Crystal & Symmetry & System & Method & Remark & Surface energy [J/m²] \\
\hline
BaThS₂ & R3̄m & (101̄4) surface & r2SCAN meta-GGA & - & 0.59 \\
RaSnAs2 & I4/mcm & (112) surface & r²SCAN+rVV10 & - & 0.62 \\
Ag2HgSiSeS3 & Cm & (001) surface & r2SCAN meta-GGA & may be polar & 0.90 \\
Zr₄W₃Mo₃Re₂ & P6̄m2 & (101̄1) surface & r2SCAN meta-GGA & - & 3.06 \\
Ac₃P₂S & Immm & (001) surface & r²SCAN+rVV10 & - & 1.06 \\
Na₂LaSb₄O₁₂Br & R3̄ & (0001) surface & r²SCAN+rVV10 & may be polar & 0.71 \\
YGe₃ & Cmcm & (170) surface & DFT-LDA & - & 1.15 \\
Sr₂Cu₂Ga & Immm & (310) surface & r2SCAN meta-GGA & - & 0.64 \\
TaSbO₅ & P2₁/c & (100) surface & r2SCAN meta-GGA & - & 1.01 \\
ReAu5Bi6Sb6 & P-3 & (10-12) surface & r2SCAN meta-GGA & perhaps lowered by a distortion & 0.47 \\
W₂Si & P4₂/mnm & (210) surface & r2SCAN meta-GGA & - & 2.32 \\
FeReO₅ & C2/c & (110) surface & r²SCAN+U+rVV10 & - & 0.33 \\
NaAcTeSe & R3m & (11-20) surface & r²SCAN+rVV10 & - & 0.76 \\
BiAuCl4 & P4122 & (001) surface & r2SCAN meta-GGA & - & 0.03 \\
β-GaS & P6₃/mmc & (0001) surface & r2SCAN meta-GGA & - & 0.02 \\
RuCu & R3̄m & (0001) surface & r2SCAN meta-GGA & - & 1.62 \\
PrScS₃ & Pnma & (100) surface & r2SCAN meta-GGA & - & 0.77 \\
TiTe₂ & P3̄c1 & (0001) surface & r²SCAN+rVV10 & - & 0.14 \\
Ti₃TaOs₅Ge & P2₁/m & (301̄) surface & r2SCAN meta-GGA & - & 2.65 \\
Cu₂Te₃ & C2/m & (113) surface & r²SCAN+rVV10 & - & 0.37 \\
InGa₃Te₄ & P3 & (0001) surface & r²SCAN+rVV10 & - & 0.09 \\
CuCd₂GaTe₄ & I4̄2m & (101) surface & r²SCAN+rVV10 & - & 0.49 \\
Tl₂Sc₆Sb₃Te₆ & P3̄1m & (0001) surface & DFT (PBEsol) & - & 0.16 \\
GdBi₆Ge₅SbTe₁₄ & Cm & (133̄) surface & r²SCAN+rVV10 & perhaps lowered by a distortion & 0.42 \\